zinc-blende SiGe, V(Si)-P(Ge) complex, an ordered alloy, charge 0, spin 1/2, about Cs symmetry, nucleus: P with 3 Si at 2.30 Å, part of the defect, 3.86 Å from the atom with the most spin
functional: PBEsol on HSE06 geometries
net spin on the atom (in its Voronoi cell): 0.010 electrons

low-density non-crystalline InGaZnO4 (mass density 4.75 g/cm³), O atom (neighbours Ga at 1.84 Å (which has 3 O), In at 2.12 Å (5 O), In at 2.13 Å (6 O); 2.94 Å from the defect) at an O vacancy (charge 0; the missing O was bonded to 2 Ga and 1 Zn; nearest metals Zn at 1.3 Å, Ga at 1.6 Å, Ga at 1.7 Å, Ga at 3.5 Å and In at 3.8 Å)
functional: r2SCAN with half a core hole
remark: such values missed their lab check; a learned potential made the glass
shift of the onset of the O K-edge absorption (relative to the same atom without the defect): -0.50 eV
shift of the centroid of the O K-edge absorption (relative to the same atom without the defect): 0.02 eV

W/1H-MoS2 free-standing monolayer with two adjacent top-face S monovacancies (one W atom), adsorbed state for incidence from below
functional: r2SCAN+rVV10
remark: this method missed its lab check
height above the sheet's mid-plane: -2.16 Å

bare Mo(110) slab, reaction HfCl4 → HfCl3* + Cl*, 1.12 nm² periodic slab, gas held at 10 Pa
functional: transition-state theory on optB88-vdW//r2SCAN+rVV10
remark: r2SCAN+rVV10 missed its lab check on sticking probabilities; an unconfirmed saddle; the product is barely a minimum; with estimated vibrations
log10 of the reverse rate constant in s⁻¹ (250 °C): 12.7